Calculated properties

crystal, space group, case, functional, result
Ir0.5Ti0.5O2, No. 136, random solid solution, r2SCAN, mean abs. μ_spin in Ir spheres 0.14 Bohr magnetons
Lu2Ru1.5Ti0.5O7, No. 227, random solid solution, r2SCAN, mean abs. μ_spin in Ru spheres 1.18 Bohr magnetons
Cd0.75Mn0.25Se, No. 186, random solid solution, r2SCAN+rVV10, mean abs. μ_spin in Mn spheres 4.28 Bohr magnetons